H$_6$LiNa$_2$Rh (Fm$\bar{3}$m), (110) surface plane, 5.1 Å film / MS-B86bl / ionization energy: 5.17 eV
CoTeY$_3$ (P2$_1$/m), (110) surface plane, 13.8 Å film / HSE / density of states within about 0.2 eV of the Fermi level: 0.650 states/eV per atom
N$_3$PSc$_4$ (Pm$\bar{3}$m) / RPA@r2SCAN / formation energy: -1.59 eV/atom
In2B2As3Sb (P1) / GGA-PBEsol / volume: 21.0 Å³/atom
Ga5Al3P2As6 (Pm), neutral Ga vacancy (site 2 of 5), 32-atom cell, from the pure elements / r²SCAN (remark: doubtful) / formation energy: 3.79 eV
BaRh2Zn (R3m), (11-20) surface, 6.6 Å film / r²SCAN / mean distance to the nearest neighbour: 2.608 Å / distance between the film's outermost nuclei: 5.012 Å / shortest distance between two atoms: 2.412 Å
VSnS4 (Imma), (110) surface, 4.9 Å film / HSE (remark: doubtful: it includes the strain energy of another functional's geometry) / surface energy: 0.23 J/m2
AlNi$_4$Zn (C2/m) / PET-OMat-S (machine-learned potential) / lowest optical phonon at the zone centre (negative if imaginary): 105.7 cm⁻¹
Al$_5$InSb$_6$ (Pm), neutral In vacancy (V$_\text{In}$), 48-atom cell, from the pure elements / LDA (remark: doubtful: it includes the strain energy of another functional's geometry) / formation energy: 2.65 eV
orthorhombic perovskite O$_3$SrZr (Pnma) / BLYP / computed band gap: 3.73 eV
I$_6$NbV (P$\bar{3}$1m), neutral H in an interstitial position (H$_\text{i}$), 24-atom cell, from the pure elements / HSE06+D3(BJ) (remark: doubtful: it includes the strain energy of another functional's geometry) / formation energy: 2.12 eV
Zr2TiCu, (110) film, about 11 Å thick, with Mn for the outermost Cu / GGA-PBEsol (remark: doubtful) / density of states within about 0.2 eV of the Fermi level: 1.249 states/eV per atom